| Compound | Space group | System | Functional | Remark | Result |
|---|---|---|---|---|---|
| monoclinic Sr5Ta2O10 | P21, monoclinic | (021)-oriented surface | r2SCAN meta-GGA | may be polar | surface formation energy 0.95 J m⁻² |
| orthorhombic K2NaInAs2 | Ibam, orthorhombic | - | r2SCAN meta-GGA | - | lattice thermal conductivity along the a axis at 300 K from the Boltzmann transport equation with r2SCAN 1.54 W/m·K; b-axis κ_l at T = 300 K obtained by solving the BTE with the r²SCAN functional 1.07 W/m·K; lattice thermal conductivity along the c axis at 300 K (BTE, r2SCAN) 1.81 W/m·K; phonon mean free path at 50% cumulative lattice thermal conductivity at 300 K (BTE, r2SCAN) 16.4 nm; Tr(κ_L)/3 of the isotopically pure material at 300 K (BTE, r2SCAN functional) 1.47 W/m·K; relative weight of four-phonon processes in the scattering of heat-conducting phonons at 300 K (r2SCAN Boltzmann transport) 10.3 % |
| PaIn | P-6m2 | - | Eliashberg theory (on r2SCAN's linear response, with PBEsol's spin-orbit correction) | - | r2SCAN electronic specific heat coefficient γ, including any spin-orbit correction 7.59 mJ/(mol K²); superconducting transition temperature from anisotropic Eliashberg theory in r2SCAN, including any correction for spin-orbit coupling 0.0 K; electron-phonon interaction constant λ 0.30; T_c (isotropic Migdal–Eliashberg) 0.0 K; λ × mean-squared phonon energy from r2SCAN (SOC correction included, if any) 46 meV²; logarithmic average phonon frequency ω_log in r2SCAN, including any spin-orbit correction 11.3 meV |
| Ba2CrTaO6 | P63/mmc | (11-20) surface | r2SCAN+U | - | E_vac − E_VBM 5.05 eV |
| orthorhombic LaLuS3 | Pnma, orthorhombic | - | HSE06 hybrid DFT | - | theoretical direct band gap 3.46 eV; theoretical E_g^SOC 3.35 eV |
| MgZn4S5 | P3m1 | (10-11) surface | r2SCAN meta-GGA | may be polar | surface formation energy 0.63 J m⁻² |
| rhombohedral MgIn5S8 | R-3m, rhombohedral | - | r2SCAN meta-GGA | - | r.m.s. velocity on the Fermi surface 6.27 10⁵ m/s; a-axis plasma frequency 2.75 eV; ω_p (E ∥ b) 2.75 eV; plasma frequency for light polarized along c 3.14 eV |
| rhombohedral MgIn2N2 | R-3m, rhombohedral | - | r2SCAN meta-GGA | - | formation energy from the elements -0.35 eV per atom |
| ScZr2N3 | Immm | - | phonons alone in PBEsol, at 300 K | - | electron λ_mfp(300 K) 8.9 nm |
| BiInTe | P-3m1 | - | r2SCAN+rVV10 | - | average volume per atom 36.5 A^3/atom |
| rhombohedral Sr2PdGa | R3m, rhombohedral | - | r2SCAN meta-GGA | - | bandwidth of hyperbolic dispersion 0.00 eV; C*_ab 7; L* value 81; a* 2; b* value 7; minimum plasma energy over polarizations 3.68 eV |
| orthorhombic Fe5Ir | Cmmm, orthorhombic | (100)-oriented surface | r2SCAN meta-GGA | - | vacuum work function 4.87 eV |
| rhombohedral Y8ZrN6 | R-3, rhombohedral | (2-1-19)-oriented surface | r2SCAN meta-GGA | - | surface formation energy 1.20 J m⁻² |
| tetragonal RbCuO | I4/mmm, tetragonal | - | r2SCAN+U+rVV10 | - | density ρ 4.31 g/cm³; formation energy with respect to competing phases -56 meV per atom |
| Ta3Be2 | P4/mbm | (210) surface | r2SCAN meta-GGA | - | surface formation energy 2.99 J m⁻² |
| orthorhombic Bi2GeO5 | Cmc21, orthorhombic | - | Boltzmann equation in r2SCAN+rVV10 | - | off-diagonal fraction κ_OD/κ_L at 300 K (BTE, r2SCAN) 21.78 %; κ_L anisotropy (max/min) at 300 K from the r²SCAN phonon BTE 1.77; lattice thermal conductivity along the least conductive direction at 300 K (BTE, r2SCAN) 1.29 W/m·K; average phonon broadening relative to mode frequency at 300 K from the BTE with the r2SCAN functional 4.18 %; orientation-averaged phonon thermal conductivity at 300 K from r²SCAN Boltzmann transport calculations 1.79 W/m·K; mean phonon thermal conductivity κ_ph at 300 K and 20 nm grain size calculated using r2SCAN with van der Waals corrections 1.215 W/m·K |